First-principles data

Q: What does r²SCAN-D4//PBE0-D3(BJ) give for the gas-phase reaction Sn(tBu)(NMe2)3 + HF → SnF(NMe2)3 + isobutane (remark: not checked against measurements; the barrier from the reactants' complex may be much higher)?
A: The apparent enthalpy barrier of the single step at 298 K, relative to infinitely separated reactants is 75.6 kJ mol⁻¹.